Calculated properties

When Cd3Pt4Li (I4/mmm) is calculated with PET-OMAD-S (machine-learned potential), the elastic constant C44 is 67.13 GPa, the Poisson's ratio (Hill average) is 0.351, the longitudinal speed of sound in a polycrystal is 3.782 km/s, the transverse speed of sound in a polycrystal is 1.810 km/s and the elastic Debye temperature is 240.9 K. We ran HSE06+BSE on monoclinic gallium(III) oxide (+3% biaxial strain in the (010) plane) and found that its refractive index at 589 nm with excitons is 1.999. In the lab, unstrained Ga2O3 (C2/m) shows a refractive index of 1.88 (single crystal, at 980 nm, higher of two values). We ran DFT (PBEsol) on TaW3 (Immm) and found that its density of states within about 0.2 eV of the Fermi level is 0.372 states/eV per atom and its mean Fermi velocity is 7.893 10⁵ m/s. We ran PET-OMAD-S (machine-learned potential) on MgHgS2 (P-4m2) (-1% uniaxial strain along [100]) and found that its volume is 23.7 Å³ per atom. When In₃GaAsP₃ (Pm, No. 6) is calculated with PET-OMAD-S+D3(BJ) (machine-learned potential), the highest zone-centre vibration of the computed cell is 355.5 cm⁻¹ and the energy of mixing from In3GaP4 and In3GaAs4 in the Pmm2 structure is 2.351 meV/atom. When MgMo₂O₄ (Fd-3m, No. 227) (at 3 GPa) is calculated with BLYP, the volume is 11.5 Å³ per atom. We ran rSCAN on Ba2NiCu (R3m) (on the lattice of Ba2PtCu) and found that its density of states within about 0.2 eV of the Fermi level is 0.907 states/eV per atom and its mean Fermi velocity is 3.149 10⁵ m/s. When Cu₂CdSiO₄ (C2/m, No. 12) is calculated with SevenNet-l3i5 (machine-learned potential), the energy of formation is -1.32 eV per atom.